r2SCAN meta-GGA gives SrMg$_2$ZnGa [I4mm] a colour CIELAB (L*) of 85, a colour CIELAB (a*) of -2, a colour CIELAB (b*) of 9 and a colour CIELAB (C*) of 9. HSE06 hybrid DFT gives In$_4$SnTe$_5$ [I4/mmm] a calculated band gap of 0.00 eV. r²SCAN+rVV10 predicts that Y$_4$SbSe$_3$ [I4/mmm] has an absorption of a small sphere in water (400 to 700 nm) of 21 μm²/μm³ and an absorption of a small sphere in water (700 to 1350 nm) of 23 μm²/μm³. r²SCAN+U gives Cs$_3$Pu$_4$Br$_{12}$ [Im-3] a volume of 43.0 Å³ per atom.